Computed values

| Formula | Symmetry | System | Method | Total magnetic moment per cell [μ_B] | Maximum local spin moment [μ_B] |
|---|---|---|---|---|---|
| LuAl$_3$O$_6$ | R3 | neutral Al vacancy (V$_{\mathrm{Al}}$) (site 2 of 3), 40-site supercell | PBE | 3.001 | 0.310 |
| cubic Na$_3$Bi | - | Ge on the Bi site (Ge$_{\mathrm{Bi}}$), sublattice concentration 1/8 | PBEsol | 1.074 | 0.217 |